Simulation summary

Formula & System & Method & Remark & Result \\
\hline
amorphous oxide of In and Zn in the atomic ratio 1:1 & Zn atom (bonded to 4 O; 3.94 Å from the defect) at an O vacancy holding two H (charge +2; as one H on metal and a hydroxyl; the missing O was bonded to 3 In; nearest metals In at 1.9 Å, In at 2.3 Å, In at 2.7 Å, Zn at 3.3 Å and Zn at 3.4 Å) & r²SCAN & such values missed their lab check; a learned potential made the glass; includes a lasting rearrangement of the glass & ⁶⁷Zn quadrupolar coupling constant C_Q 35.1 MHz; EFG asymmetry parameter η 0.21 \\
β-Si3N4(0001) with 6.0 Si-H and 6.0 NH per nm² & etch step (*N)2(*NH)SiH + HF(g) → (*N)2SiHF···*NH2 (HF adding across the Si-N back bond (to *NH)), 1.50 nm² cell & r²SCAN+rVV10 & - & ΔE$_{ZPE}$, adsorbed reactant to TS 0.02 eV; vibrational zero-point correction to the saddle-point energy relative to the infinitely separated reactants 0.10 eV; ΔZPE for reactant adsorption 0.08 eV; zero-point vibrational energy (ZPVE) contribution to the reaction energy from isolated reactants to product 0.17 eV \\